Computed values

tetragonal V3B2 [P4/mbm, No. 127], substitutional Ag impurity at the vanadium site (6-fold site), on 1 of 18 sublattice sites by rVV10 (remark: doubtful: it includes the strain energy of another functional's geometry) → substitution energy E_sub 4.80 eV